PBE+D3(BJ) run on Al4Se3Te3 [P2/m], +1% biaxial strain in the (001) plane finished: maximum first-shell Se–neighbour separation r_max = 2.850 angstrom, strain perpendicular to the (001) plane = -0.607 %
PBE run on TeSe5 [C2], at 4.5 GPa finished: maximum first-shell Se–neighbour separation r_max = 2.684 angstrom, relative change in volume ΔV/V0 = -18.83 %
PBEsol run on MgCdSSe [Pmm2] finished: maximum first-shell Se–neighbour separation r_max = 2.616 angstrom
PBE run on CoSe [Cmcm], +1% biaxial strain in the (001) plane finished: maximum first-shell Se–neighbour separation r_max = 2.487 angstrom, strain perpendicular to the (001) plane = -0.621 %
r²SCAN run on ordered Hf₀.₅Zr₀.₅Se₂ [P2₁/m, #11], ε_[100] = -3%, uniaxial finished: maximum first-shell Se–neighbour separation r_max = 2.975 angstrom, mean transverse strain ε_trans = 0.960 %
PBE+D3(BJ) run on W4S5Se3 [Pm], -1% biaxial strain in the (001) plane finished: maximum first-shell Se–neighbour separation r_max = 2.525 angstrom, strain perpendicular to the (001) plane = 0.356 %
r2SCAN+D3(BJ) run on ordered Sb₂Se₁.₅Te₁.₅ [P1̄, #2] finished: maximum first-shell Se–neighbour separation r_max = 3.139 angstrom
PBEsol run on Pb6SSe2Te3 [C2/m], +3.6% biaxial strain in the (001) plane finished: maximum first-shell Se–neighbour separation r_max = 3.105 angstrom, strain perpendicular to the (001) plane = -4.044 %